DFT results

## Mo3Se3Te5Ti [P1, no. 1], point defect Sb(Se) (next to 1 Mo and 2 Ti), 1/6 substitution
LDA results
remark: doubtful: it includes the strain energy of another functional's geometry
ΔE_sub: 1.96 eV

## AsSc3Te3 (010) surface [P21/m, no. 11], thickness t = 3.9 Å
MS-PBEl results
ionization potential (IP): 5.24 eV

## Al2As4In3P (100) surface [Imm2, no. 44], thickness t = 8.3 Å
r2SCAN results
ionization potential (IP): 5.33 eV

## Ag2AlAu5 [Pbam, no. 55]
HSE06 results
calculated electronic band gap: 0.00 eV